First-principles data

Formula	Space group	Functional	Result
tetragonal CoNi8	I4/mmm, #139	EAM (force field)	polycrystalline shear modulus in the Voigt-Reuss-Hill approximation 83.23 GPa; E_Hill 216.3 GPa; C11 317.3 GPa; C12 73.58 GPa; C13 148.4 GPa; C33 241.8 GPa
Ti2Sn2Te3SSe4	P1	PBEsol	polycrystalline shear modulus in the Voigt-Reuss-Hill approximation 8.07 GPa; E_Hill 20.41 GPa; highest Γ-point phonon frequency of the simulation cell 407.2 1/cm; ΔE_mix vs. C2 TiSnS2Se2 and C2 TiSnTe2Se2 1.402 meV per atom; VRH Poisson's ratio 0.266; longitudinal sound speed in the polycrystalline material 2.275 km s⁻¹
tetragonal Fr5CuO2Po	P4/mmm, #123	PBEsol	polycrystalline shear modulus in the Voigt-Reuss-Hill approximation 6.50 GPa; E_Hill 17.53 GPa; C11 33.15 GPa; C12 9.38 GPa; C13 13.53 GPa; C33 34.33 GPa
Mg2PN3	Cmc21	PET-OMAD-S (machine-learned potential)	polycrystalline shear modulus in the Voigt-Reuss-Hill approximation 80.12 GPa; E_Hill 204.6 GPa; VRH Poisson's ratio 0.277; longitudinal sound speed in the polycrystalline material 9.145 km s⁻¹; transverse wave speed cT in a polycrystalline solid 5.080 km s⁻¹; Debye characteristic temperature from elastic data 761.1 K
cubic W2GeSi	Fm-3m, #225	MACE-MPA-0 (machine-learned potential)	polycrystalline shear modulus in the Voigt-Reuss-Hill approximation 45.15 GPa; E_Hill 127.6 GPa; C11 300.5 GPa; C12 216.2 GPa; C44 47.28 GPa; VRH Poisson's ratio 0.413
trigonal Cd2Al2S2Se3	P-3m1, #164	PET-MAD-S 1.6+D3(BJ) (machine-learned potential)	polycrystalline shear modulus in the Voigt-Reuss-Hill approximation 21.31 GPa; E_Hill 55.12 GPa; C11 97.24 GPa; C12 40.57 GPa; C13 21.82 GPa; C33 57.57 GPa
Mg4TeSe3	P63mc	PET-OMat-S (machine-learned potential)	polycrystalline shear modulus in the Voigt-Reuss-Hill approximation 14.77 GPa; E_Hill 39.59 GPa; C11 62.43 GPa; C12 34.35 GPa; C13 28.85 GPa; C33 63.55 GPa
Cs3AgO	P63/mmc	PBEsol	polycrystalline shear modulus in the Voigt-Reuss-Hill approximation 3.89 GPa; E_Hill 10.00 GPa; C11 14.74 GPa; C12 4.24 GPa; C13 1.66 GPa; C33 26.25 GPa